First-principles data

We ran r2SCAN meta-GGA on Nb4FeNi [P4/mcc] and found that its mean Bader charge (Nb) is 0.55 e, its mean Bader charge (Fe) is -1.05 e and its mean Bader charge (Ni) is -1.17 e.
When Ruddlesden-Popper Sr3Fe2O7 is calculated with r2SCAN+U, the mean Bader charge (Sr) is 1.61 e, the mean Bader charge (Fe) is 1.95 e and the mean Bader charge (O) is -1.25 e.
When GaRuO4 [No. 14] is calculated with r2SCAN meta-GGA, the mean Bader charge (Ga) is 2.05 e, the mean Bader charge (Ru) is 2.19 e and the mean Bader charge (O) is -1.06 e.
When NbFe3 [No. 166] is calculated with r2SCAN meta-GGA, the mean Bader charge (Nb) is 1.00 e and the mean Bader charge (Fe) is -0.33 e.
We ran r2SCAN meta-GGA on CaPd3Bi3 [No. 12] and found that its mean Bader charge (Ca) is 1.41 e, its mean Bader charge (Pd) is -0.56 e and its mean Bader charge (Bi) is 0.09 e.
We ran r2SCAN meta-GGA on Cu6ScO8Cl [No. 225] and found that its mean Bader charge (Cu) is 1.22 e, its mean Bader charge (Sc) is 2.15 e, its mean Bader charge (Cl) is -0.77 e and its mean Bader charge (O) is -1.08 e.
We ran r2SCAN+rVV10 on C28H36S2 [P-1] and found that its mean Bader charge (C) is -0.02 e, its mean Bader charge (H) is 0.01 e and its mean Bader charge (S) is 0.19 e.
We ran r2SCAN+rVV10 on C24H20N2O6 [P-1] and found that its mean Bader charge (C) is 0.26 e, its mean Bader charge (H) is 0.19 e, its mean Bader charge (O) is -1.24 e and its mean Bader charge (N) is -1.34 e.
We ran r2SCAN+rVV10 on Bi2Cu2ScO4Se2 [No. 139] and found that its mean Bader charge (Bi) is 1.81 e, its mean Bader charge (Cu) is 0.41 e, its mean Bader charge (Sc) is 2.17 e, its mean Bader charge (O) is -1.29 e and its mean Bader charge (Se) is -0.74 e.
When CaNi9Si2 [No. 141] is calculated with r2SCAN meta-GGA, the mean Bader charge (Ca) is 1.40 e, the mean Bader charge (Ni) is -0.26 e and the mean Bader charge (Si) is 0.46 e.
We ran r2SCAN meta-GGA on Zr2Nb4Ge3C3 [C2/c] and found that its mean Bader charge (Zr) is 1.69 e, its mean Bader charge (Nb) is 1.35 e, its mean Bader charge (Ge) is -0.98 e and its mean Bader charge (C) is -1.94 e.
We ran r2SCAN+rVV10 on C30H36B2O4 [No. 2] and found that its mean Bader charge (C) is 0.01 e, its mean Bader charge (H) is 0.02 e, its mean Bader charge (B) is 2.25 e and its mean Bader charge (O) is -1.37 e.
When CaLaNiSi [R3m] is calculated with r2SCAN+rVV10, the mean Bader charge (Ca) is 1.14 e, the mean Bader charge (La) is 0.75 e, the mean Bader charge (Ni) is -0.98 e and the mean Bader charge (Si) is -0.92 e.
When LaYMn2Si4 [No. 6] is calculated with r2SCAN meta-GGA, the mean Bader charge (La) is 1.38 e, the mean Bader charge (Y) is 1.65 e, the mean Bader charge (Mn) is 0.27 e and the mean Bader charge (Si) is -0.89 e.
We ran r2SCAN meta-GGA on Pd2SnGe [Pmn21] and found that its mean Bader charge (Pd) is -0.47 e, its mean Bader charge (Sn) is 0.61 e and its mean Bader charge (Ge) is 0.33 e.
We ran r2SCAN meta-GGA on Ba2RhAuZn6 [Fm-3m] and found that its mean Bader charge (Ba) is 1.25 e, its mean Bader charge (Rh) is -1.09 e, its mean Bader charge (Au) is -1.32 e and its mean Bader charge (Zn) is -0.01 e.